First-principles data

Task: estimate the DFT (r2SCAN) result for Sc substituting for Y in YRu3AlSi [P-6m2] (1 in 6) (remark: doubtful: it includes the strain energy of another functional's geometry).
Answer: substitution energy E_sub 0.7 eV

Task: estimate the DFT-PBEsol result for neutral zinc on the mercury site in Hg2ZnTe3 [C2, monoclinic] (24-site supercell, all Δμ = 0 relative to the elemental phases).
Answer: formation energy -0.2 eV

Task: estimate the rev-vdW-DF2 result for a sheet of HfSn2S5Se [Cm, monoclinic] (number of layers: 1) (remark: doubtful: it includes the strain energy of another functional's geometry).
Answer: formation energy -0.7 eV per atom

Q: What does DFT-PBEsol give for a vanadium atom occupying a tin lattice site in normal spinel magnesium orthostannate [Fd-3m, cubic] (on 1 of 4 sublattice sites)?
A: The lattice parameter a is 8.531 Å, the ⟨d_NN⟩ (dopant site, 4-fold coordination) is 1.795 Å and the per-atom volume change ΔV/V_0 is -1.712 %.